Computed values

1. Sr10Ca2Ga4Al10O32Te [I-4], Be on Al's site: the study of a defect (r²SCAN, against HSE06's band edges, with one trapped carrier's self-interaction removed) dopant formation energy at mid-gap 0.08 eV
2. orthorhombic Al$_{3}$As$_{5}$SnZn [C222, #21], neutral zinc vacancy, Zn-rich: r2SCAN energy of formation 2.76 eV
3. monoclinic Hf$_{4}$Te$_{23}$ [C2/m, #12]: r²SCAN+D4 volumetric mass density 6.33 g cm⁻³, E$_{hull}$ (compound itself excluded from the hull) 36 meV atom⁻¹, density of states at the Fermi level 0.19 per eV per atom
4. (1 0 0)-oriented orthorhombic tin tungstate surface [Pbcn, #60]: r²SCAN+rVV10 specific surface energy 0.39 J m-2
5. La2NiGeO6 [P21/c]: r²SCAN+U largest atomic magnetic moment 1.70 Bohr magnetons, volume magnetization μ$_{0M}$ 0.00 T, energy of the lowest non-ferromagnetic order relative to the ferromagnetic state -9 meV per magnetic atom
6. orthorhombic BaGeO$_{5}$Si [Pna2$_{1}$, #33], carriers: electrons: HSE06 with spin-orbit coupling where it matters, over all directions conduction-band effective mass 0.48 mₑ
7. YPaAs2 [P4/nmm]: r2SCAN volumetric mass density 8.00 g cm⁻³, E$_{hull}$ (compound itself excluded from the hull) 14 meV atom⁻¹, E$_{coh}$ per atom 5.56 eV per atom, density of states at the Fermi level 0.63 per eV per atom
8. orthorhombic N$_{6}$Sr$_{3}$Ti$_{2}$Zr [Pmmn, #59]: r2SCAN bulk modulus K 125 GPa